DFT results

cubic Sc2O3 (Ia-3), N on O's site next to a vacancy of Sc, charge +4, C1 symmetry, atom: the defect's N, with 3 O and 1 Sc as neighbours by r2SCAN → maximum eigenvalue of the atom's 3×3 on-site Hessian block (all other atoms frozen) 84.3 eV/Å², intermediate principal value of the onsite force-constant tensor Φ_ii (all other atoms clamped) 68.0 eV/Å², on-site force constant along the softest direction (all other atoms fixed) 23.7 eV/Å²
2H-MoS2 (P63/mmc), C on S's site next to Re on Mo's site, 2H polytype, at the measured lattice, charge +1, Cs symmetry, atom: the defect's C, with 1 Re and 2 Mo as neighbours by r2SCAN → maximum eigenvalue of the atom's 3×3 on-site Hessian block (all other atoms frozen) 16.8 eV/Å², intermediate principal value of the onsite force-constant tensor Φ_ii (all other atoms clamped) 16.4 eV/Å², on-site force constant along the softest direction (all other atoms fixed) 14.3 eV/Å²
baddeleyite (zirconium(IV) oxide), oxygen–oxygen complex (O_i–O_i), charge +1, at a 3-fold site of O, C1 symmetry, atom: the defect's O with the shorter distance to its nearest O, with 1 O and 3 Zr as neighbours by r2SCAN → maximum eigenvalue of the atom's 3×3 on-site Hessian block (all other atoms frozen) 26.7 eV/Å², intermediate principal value of the onsite force-constant tensor Φ_ii (all other atoms clamped) 11.9 eV/Å², on-site force constant along the softest direction (all other atoms fixed) 5.01 eV/Å²
aluminium nitride, beryllium–vacancy complex (Be_Al–v_N), charge 0, Cs symmetry, atom: the defect's Be, with 3 N as neighbours by r2SCAN → maximum eigenvalue of the atom's 3×3 on-site Hessian block (all other atoms frozen) 14.4 eV/Å², intermediate principal value of the onsite force-constant tensor Φ_ii (all other atoms clamped) 13.8 eV/Å², on-site force constant along the softest direction (all other atoms fixed) 7.97 eV/Å²
gallium monoarsenide, sulfur–zinc complex (S_As–Zn_Ga), charge 0, C3v symmetry, atom: the defect's S, with 3 Ga and 1 Zn as neighbours by r2SCAN → maximum eigenvalue of the atom's 3×3 on-site Hessian block (all other atoms frozen) 7.37 eV/Å², intermediate principal value of the onsite force-constant tensor Φ_ii (all other atoms clamped) 7.36 eV/Å², on-site force constant along the softest direction (all other atoms fixed) 6.29 eV/Å²
cuprite (red copper oxide), nitrogen–vacancy complex (N_O–v_O), charge 0, Cs but nearly C2v symmetry, atom: the defect's N, with 4 Cu as neighbours by r2SCAN (remark: a nearby empty level may soften the modes too much) → maximum eigenvalue of the atom's 3×3 on-site Hessian block (all other atoms frozen) 22.2 eV/Å², intermediate principal value of the onsite force-constant tensor Φ_ii (all other atoms clamped) 21.0 eV/Å², on-site force constant along the softest direction (all other atoms fixed) 20.0 eV/Å²
HfO2 (Pca21), C on O's site next to C on O's site, charge +1, at a 4-fold site of O, C1 symmetry, atom: the other of the defect's two C, with 1 C, 4 Hf and 4 O as neighbours by r2SCAN → maximum eigenvalue of the atom's 3×3 on-site Hessian block (all other atoms frozen) 57.4 eV/Å², intermediate principal value of the onsite force-constant tensor Φ_ii (all other atoms clamped) 16.7 eV/Å², on-site force constant along the softest direction (all other atoms fixed) 6.12 eV/Å²
germanium, indium–silicon complex (In_Ge–Si_Ge), at the measured lattice, charge -1, C3v symmetry, atom: the defect's Si, with 3 Ge and 1 In as neighbours by r2SCAN → maximum eigenvalue of the atom's 3×3 on-site Hessian block (all other atoms frozen) 12.8 eV/Å², intermediate principal value of the onsite force-constant tensor Φ_ii (all other atoms clamped) 12.7 eV/Å², on-site force constant along the softest direction (all other atoms fixed) 12.7 eV/Å²